DFT results

Formula, Symmetry, System, Method, Calculated smallest direct gap [eV]
InAl3O6, R3, -, HSE06@PBE, 5.265
HfSeTe, -, 2D slab, HSE03, 1.136